TiSi$_3$O$_8$ in Pmmm | DFT-r2SCAN | B$_0$ 283 GPa
ScW5 in Cmmm | PET-MAD-S 1.6 (machine-learned potential) | B$_0$ 205 GPa
Hf3ZrB4 in Cm | DFT-PBEsol | B$_0$ 195 GPa
Nb$_3$Cu$_2$ in I4/mmm | DFT-PBEsol | B$_0$ 177 GPa
Mg2Zn3Se2Te3 in R3m | DFT-PBEsol | B$_0$ 48 GPa
LiAgCu in Imm2 | SevenNet-l3i5 (machine-learned potential) | B$_0$ 75 GPa
KPtO$_6$I in P312 | DFT-PBEsol | B$_0$ 57 GPa
K2Li2TiSe4 in C222 | DFT-PBEsol | B$_0$ 18 GPa